Computed values

Within SevenNet-0 (machine-learned potential), Zr3Ge3N8 [R3, #146] is found to have a lowest Γ-point phonon frequency excluding acoustic modes (imaginary reported as negative) of 84.71 cm-1.

Within DFT-PBEsol, SnSi5 [P3m1] is found to have a lowest Γ-point phonon frequency excluding acoustic modes (imaginary reported as negative) of 65.41 cm-1.